Computed values

At the r²SCAN shifted to the HSE06 gap level, Rb5NpO6 [C2/m] shows a refractive index n (λ → ∞) of 1.79, an ion-clamped dielectric constant of 3.22, an index of refraction n for 589 nm light of 1.84, a long-wavelength refractive-index anisotropy of 0.016, a birefringence at 589 nm of 0.018 and an Abbe number of 24.